Computed values

We ran HSE06 on an O vacancy with 2 N in place of 2 O beside it near the interface of orthorhombic Hf0.5Zr0.5O2(100) on amorphous Al2O3 (0.0 Å into the amorphous Al2O3 from interface 1) (remark: one site in one model; the glass itself may hold the carrier; the defect moves or rebonds away from this site; includes a wider rearrangement of the stack; this method missed its lab check) and found that its defect charge transition energy (0/-1) above the valence band edge of orthorhombic Hf0.5Zr0.5O2 is 4.86 eV and its defect charge transition energy (-1/-2) above the valence band edge of orthorhombic Hf0.5Zr0.5O2 is 4.96 eV.